PBEsol gives Bi substituting for Sn in MgTl2SnS4 (space group I-42m) (1 in 4) a substitution energy of 1.59 eV.
N12 predicts that In substituting for Ga in Y5Ru2Ga (space group Fmmm) (1 in 4) (remark: doubtful: it includes the strain energy of another functional's geometry) has a substitution energy of 0.22 eV.
SevenNet-0 (machine-learned potential) gives an aluminum dopant on a boron site in tetragonal B2Ir5Sc2V (space group P4/mbm) (on 1 of 8 sublattice sites) a substitution energy of -0.18 eV.
rev-vdW-DF2 predicts that an indium dopant on a tin site in trigonal GeSnSr (space group P3m1) (on 1 of 9 sublattice sites) (remark: doubtful) has a substitution energy of -0.06 eV.
r2SCAN gives a manganese dopant on a ruthenium site (next to 11 Cu and 1 Ru) in monoclinic Cu8Ru3 (space group C2/m) (on 1 of 9 sublattice sites) a substitution energy of -1.37 eV.
LDA gives a zinc dopant on a gallium site in a sheet of BGaNP (on 1 of 8 sublattice sites) (remark: doubtful: it includes the strain energy of another functional's geometry) a substitution energy of 1.32 eV.
rev-vdW-DF2 gives a tantalum dopant on a zirconium site in rhombohedral AsNaTe2Zr2 (space group R-3m) (on 1 of 8 sublattice sites) (remark: doubtful: it includes the strain energy of another functional's geometry) a substitution energy of 2.11 eV.
BLYP predicts that a niobium dopant on a lanthanum site in anti-ThCr2Si2-type BiLa2O2 (on 1 of 10 sublattice sites) (remark: doubtful: it includes the strain energy of another functional's geometry) has a substitution energy of 4.37 eV.
PET-OMat-S (machine-learned potential) predicts that a silicon dopant on an aluminum site (13-fold site) in cubic Al16Pt7Ti6 (space group Fm-3m) (on 1 of 16 sublattice sites) has a substitution energy of 1.06 eV.
r2SCAN gives a hafnium dopant on a zirconium site (site 1 of 2) in monoclinic Al2Ir2NiZnZr3 (space group Cm) (on 1 of 9 sublattice sites) a substitution energy of 0.02 eV.
PBEsol predicts that a ruthenium dopant on an iridium site (next to 6 Hf, 4 Ir and 2 Mg) in monoclinic Hf5Ir6Mg (space group C2/m) (on 1 of 12 sublattice sites) has a substitution energy of 0.29 eV.
PET-OMat-S+D3(BJ) (machine-learned potential) predicts that a thallium dopant on a cadmium site in monoclinic CdTe3Zn2 (space group Cc) (on 1 of 6 sublattice sites) has a substitution energy of 1.06 eV.
PET-OMat-S (machine-learned potential) predicts that Ba substituting for K (site 2 of 2) in K2PbHgCl6 (space group R3) (1 in 6) (remark: doubtful: it relaxed to a cell whose proportions differ from the given one's by over 8%) has a substitution energy of -2.04 eV.
r2SCAN+D3(BJ) predicts that an iodine dopant on a tellurium site (site 1 of 4) in triclinic HfSe2Te4Zr2 (space group P1) (on 1 of 16 sublattice sites) has a substitution energy of -0.38 eV.
r2SCAN gives Sn substituting for Sb (next to 4 Ga) in InGa4As2Sb3 (space group I-4m2) (1 in 15) a substitution energy of 0.92 eV.
BEEF-vdW gives Pt substituting for Pd (5-fold site) in La2Pd3ZnSn4 (space group C222) (1 in 9) a substitution energy of -0.26 eV.